Computed values

DFT-PBEsol run on cobalt disilicide, close-packed B-type step (triangular microfacet) on the (111) surface, fluorite structure, unreconstructed, terrace ending in a whole Si-Co-Si layer, one layer high, from the vicinal (331) surface with terraces 7.6 Å wide, lowest-energy edge termination in PBEsol at midway chemical potentials, whose least coordinated atom is Co with 6 neighbours, stoichiometric, for the Si atom with 6 neighbours within 2.76 Å finished: displacement Δz from the ideal bulk site along the outward normal of the vicinal surface = -0.14 Å, average change from bulk in the lengths of bonds to neighboring atoms = -2.0 %
DFT-PBEsol run on nickel monoaluminide [Pm3̄m], [001] step on the (110) surface, single-height step on vicinal (320) with 10.1 Å wide terraces, no reconstruction, PBEsol lowest-energy edge at midpoint chemical potentials, minimum coordination number 8 at Al, 0.5 extra Al atoms per repeat unit with respect to the bulk and terraces, at the Al site with coordination number 11 within 2.98 Å finished: displacement Δz from the ideal bulk site along the outward normal of the vicinal surface = 0.13 Å, average change from bulk in the lengths of bonds to neighboring atoms = 1.1 %
DFT-r2SCAN run on ruthenium [Fm3̄m], (1 1 1) surface plane, Ru atom 2.08 Å beneath the top atom of a relaxed 1×1 slab, 15.3 Å thick, cleaved across a 2.19 Å interlayer gap finished: z − z_bulk (z along the outward surface normal) = 0.03 Å, in-plane shift Δr∥ from the bulk lattice site = 0.00 Å, QTAIM atomic charge = 0.07 e, shortest Ru-Ru interatomic distance = 2.591 Å
DFT-PBEsol run on RuAl [Pm-3m], step along [001] on the (110) surface, unreconstructed, one layer high, from the vicinal (430) surface with terraces 14.7 Å wide, second lowest-energy edge termination in PBEsol at midway chemical potentials, whose least coordinated atom is Ru with 8 neighbours, with 0.5 fewer Al atoms per period than the crystal and its terraces would have, mean over the Al atoms with 10 neighbours within 3.09 Å finished: displacement Δz from the ideal bulk site along the outward normal of the vicinal surface = -0.01 Å, average change from bulk in the lengths of bonds to neighboring atoms = 0.3 %
DFT-PBEsol run on copper [Fm3̄m], [001] step on the (110) surface, unreconstructed monolayer-high step modeled by a (210) vicinal slab with 3.8 Å terraces, at the Cu site having 6 neighbors within a radius of 3.03 Å finished: displacement Δz from the ideal bulk site along the outward normal of the vicinal surface = -0.14 Å, average change from bulk in the lengths of bonds to neighboring atoms = -2.8 %, centre of gravity of the occupied d states referenced to the Fermi energy = -2.29 eV
DFT-PBEsol run on NiSi2, A step (close-packed, with a square microfacet) on the (111) surface, fluorite structure, unreconstructed, terrace ending in a whole Si-Ni-Si layer, one layer high, from the vicinal (335) surface with terraces 12.1 Å wide, second lowest-energy edge termination in PBEsol at midway chemical potentials, whose least coordinated atom is Si with 5 neighbours, with 1 more Si atom per period than the crystal and its terraces would have, for the Si atom with 8 neighbours within 2.80 Å finished: displacement Δz from the ideal bulk site along the outward normal of the vicinal surface = 0.09 Å, average change from bulk in the lengths of bonds to neighboring atoms = 0.5 %